{"formula": "bare MgO(100)", "case": "F atom (bonded to B, and to Mg of the surface; one of 2 alike) of intact adsorbed BF3, coverage 0.71 per nm²", "xc": "HSE06 ΔSCF on r²SCAN+rVV10 geometries", "remark": "its lab check passed, but had no case like this", "binding energy Eb of the fluorine 1s level with respect to the vacuum level of the surface without adsorbates (calibrated to one measured line) [eV]": 690.88}